First-principles data

Crystal, Symmetry, Case, Method, Remark, Vacuum work function [eV]
Hf3BSe3, P21/m, "(0 1 0) surface plane, t_film = 8.9 Å", GGA-PBEsol, -, 4.7
Hf2Co3Ge, P63/mmc, "(10-10) surface plane, t_film = 8.6 Å", optPBE-vdW, -, 4.2
Nb2Co, -, "(101)-oriented film, around 10 Å in thickness", SG4, -, 4.0
Ti3Ga, Pm-3m, "(1 1 1) surface plane, t_film = 9.2 Å", DFT-LDA, -, 4.5
TiCoGe2, P4/nmm, "(1 0 0) surface plane, t_film = 3.7 Å", GGA-PBEsol, -, 4.5
Sc2NiAs, Amm2, "(0 1 0) surface plane, t_film = 5.5 Å", DFT-LDA, -, 4.0
LaYAg2, P4/mmm, "(1 1 0) surface plane, t_film = 10.3 Å", SCAN+rVV10, -, 3.1
InAlSe3, -, "As_Se (next to 3 Al) in a sheet, 8.33% As-doped", HSEsol, doubtful, 6.6
CaY2Te3, -, "(010)-oriented film, thickness ~9 Å, Mg replacing the outermost Ca atoms", r2SCAN meta-GGA, -, 2.9
NiSn3, P63/m, "(10-10) surface plane, t_film = 12.2 Å", r2SCAN meta-GGA, -, 4.3
PdSn, P63/mmc, "(10-10) surface, 14.1 Å film", N12, -, 3.9
YPt5Al2, I4/mmm, "(1 0 0) surface plane, t_film = 10.2 Å", GGA-PBEsol, -, 4.6
TaW2SnS8, -, free-standing 2D crystal, GGA-PBEsol, -, 5.8
Mn2Bi3, R-3c, "(10-11) surface plane, t_film = 8.5 Å", GGA-PBEsol, -, 4.3
Co6Al5Ge, Cmmm, "(010) surface, 6.0 Å film", BEEF-vdW, -, 5.0
Sc3PdO, Cmcm, "(110) surface, 9.5 Å film", HSE06 hybrid DFT, -, 3.3